Crystal & Case & Functional & Remark & Result \\
\hline
surface decomposition of Ta(CH3)2Cl2* to Ta(CH3)2Cl* + Cl* on the Si termination of TaSi2(10-12) & - & optB88-vdW//rev-vdW-DF2 & this method puts whole depositions too far uphill; the surface itself rearranges & reaction energy (each species adsorbed separately) -0.61 eV \\
CH2C(CH)CH2* → CH2C(C)CH2* + H* on Ru(10-11) & - & r2SCAN+rVV10//rev-vdW-DF2 & not checked against measurements & reaction energy (each species adsorbed separately) -0.65 eV \\
amorphous SiO2 surface bearing 4.1 OH groups per nm² & reaction O-H* + AlMe2(OiPr) → O-AlMe(OiPr)* + CH4 (AlMe2(OiPr) = isopropoxodimethylaluminium) at a full inhibitor layer of (dimethylamino)trimethylsilane (bound by SiMe3(NMe2) + H* → SiC3H9* + C2H7N; 2.8 per nm²), less one molecule per cell,, in-plane cell area 1.45 nm² & optB88-vdW//r2SCAN+rVV10 & not checked against measurements; one patch of a glass that a learned potential made; the separated products may be too high; the slab has a lower form & reaction energy (from the separated reactants to the separated products) -2.13 eV \\
dissociation of adsorbed SiH2Br into adsorbed SiHBr and H on Mo/Si-terminated tetragonal MoSi2(110) & - & r2SCAN+rVV10//rev-vdW-DF2 & not checked against measurements & reaction energy (each species adsorbed separately) -0.09 eV \\
the reaction Al(N(CH3)2)2Cl* → Al(N(CH3)2)2* + Cl* on Al-terminated Al3Ti(110) & - & RPBE//rev-vdW-DF2 & this method puts whole depositions too far uphill & reaction energy (each species adsorbed separately) 0.15 eV \\
the reaction CoH(PF3)* → CoH* + PF3* on Si-terminated CoSi2(111) & - & RPBE//rev-vdW-DF2 & this method puts whole depositions too far uphill & reaction energy (each species adsorbed separately) 0.62 eV \\
amorphous Si3N4 with 4.3 NH2 and 4.3 NH per nm² & reaction Mo(PhEt)2 → Mo(PhEt)* + PhEt (Mo(PhEt)2 = bis(ethylbenzene)molybdenum), 1.16 nm² cell & rev-vdW-DF2//r2SCAN+rVV10 & not checked against measurements; a structure isn't fully relaxed; its edge-sharing tetrahedra may be unusually reactive; one patch of a glass that a learned potential made; the slab has a lower form & reaction energy (from the separated reactants to the separated products) 1.06 eV \\
bare W(110) & reaction [C5H4N]* + Mo(CO)6 → [C5H4N]Mo(CO)5* + CO at a full inhibitor layer of pyridine (bound by pyridine → C5H4N* + ½ H2; 4.7 per nm²), less one molecule per cell,, 1.48 nm² cell & r2SCAN+rVV10 & not checked against measurements; other bonds change too & reaction energy (from the separated reactants to the separated products) -1.41 eV \\